First-principles data

Calculations on cubic TbAs(100) on a cubic CaO(100) substrate with r2SCAN+rVV10 yield a shortest film–substrate distance of 2.24 Å and an interface dipole potential of 1.72 eV.